| crystal | space group | case | functional | remark | result |
|---|---|---|---|---|---|
| NiAs/AlGaAs2(110) metal-semiconductor junction | - | - | r2SCAN with HSE06 band edges | this method failed a lab check: a barrier's change between two contacts on one III–V crystal; this method failed a lab check: a barrier's change between two nitrides or other such compounds on Si or Ge | Schottky barrier Φn 0.788 eV; Schottky barrier Φp 0.951 eV |
| hexagonal MoS2(0001) on tetragonal PtS(112) | - | - | r2SCAN+rVV10 | - | work of separation W_sep 0.391 J m-2; shortest film–substrate distance 2.55 Å; interface dipole -0.509 eV |
| R-3c AlF3(01-12) on R-3 BaSnF6(01-12) | - | - | r2SCAN+rVV10 with HSE06 band edges | - | valence band offset (AlF3 relative to BaSnF6) -0.410 eV; conduction band offset (AlF3 relative to BaSnF6) 2.58 eV |
| SnS2/MoO3 heterobilayer | - | - | r2SCAN+rVV10 with HSE06 band edges | this method failed a lab check: barrier for holes | valence band offset (MoO3 relative to SnS2) -2.05 eV |
| In0.375Ga0.625As0.8125Sb0.1875/Al0.75Ga0.25As0.5Sb0.5 on InP(001) | - | - | HSE06 with spin–orbit coupling | - | conduction band offset (Al0.75Ga0.25As0.5Sb0.5 relative to In0.375Ga0.625As0.8125Sb0.1875) 0.907 eV; valence band offset (In0.375Ga0.625As0.8125Sb0.1875 relative to Al0.75Ga0.25As0.5Sb0.5) 0.145 eV; calculated bandgap of In0.375Ga0.625As0.8125Sb0.1875 0.505 eV; calculated bandgap of Al0.75Ga0.25As0.5Sb0.5 1.56 eV |
| tetragonal BaNb7O9(001) contact to B1 MgO(100) | - | - | r2SCAN+rVV10 with HSE06 band edges | this method failed a lab check: a barrier's change between two metals on one substrate | Schottky barrier Φn 3.19 eV; Schottky barrier Φp 3.51 eV |
| Ti4Ga2N | P4/mmm | (110) surface | DFT-r2SCAN | - | surface energy σ 1.66 J m-2 |
| Fe2Co6H | Fm-3m, cubic | - | DFT-r2SCAN | - | maximum atomic magnetic moment μ_max 3.01 μ_B; saturation magnetization 2.06 T; abs(P(EF)) 62 %; E(lowest non-FM order) − E(FM) 169 meV per magnetic atom |